Calculated properties

TiN(100) (clean surface), reaction C4H7O2* + H2 → nPrCOOH + H* at a full inhibitor layer of butanoic acid (bound by nPrCOOH → C4H7O2* + ½ H2; 5.6 per nm²), surface cell area 1.78 nm² by optB88-vdW//r2SCAN+rVV10 (remark: r2SCAN+rVV10 missed its lab check on layers' densities and losses; other bonds change too) => barrier height measured from the adsorbed state 2.58 eV, ΔE_TS (vs. separated reactants) 2.50 eV, ΔE_rxn (separated reactants → adsorbed products) 1.35 eV, ΔE_rxn (separated reactants → separated products) 2.93 eV, E_des of the gaseous product 1.58 eV
amorphous HfO2 with 6.7 OH/nm², reaction FC6H4NH2* → FC6H4NH2 at a full inhibitor layer of FC6H4NH2 (bound by FC6H4NH2 + OH* → C6H5NF* + H2O; 3.3 per nm²), surface cell area 1.19 nm² by HSE06-D3(BJ)//r2SCAN+rVV10 (remark: r2SCAN+rVV10 missed its lab check on layers' densities and losses; one patch of a glass that a learned potential made; the saddle may be that of another motion) => activation barrier 0.41 eV